DFT results

An In atom (bonded to 5 O; 3.15 Å from the defect) at interstitial H (charge -1; as a hydroxyl; nearest metals Ga at 2.5 Å, Zn at 2.7 Å, In at 2.8 Å, In at 3.1 Å and In at 3.1 Å) in a-InGaZnO4 (low density, 4.75 g/cc) was studied in r²SCAN (remark: not checked against measurements; a learned potential made the glass; metals trap two of the electrons, and in HSE06 such forms are almost never as stable as charge +1; includes a lasting rearrangement of the glass; without the cell's charged background, about 0.2 eV higher per unit of positive charge; with the core hole its sign may differ), where its initial-state In 1s binding-energy shift (relative to its element's mean in the defect-free film) equals 0.36 eV and its initial-state In 1s binding-energy shift (relative to the same atom without the defect) equals 0.37 eV.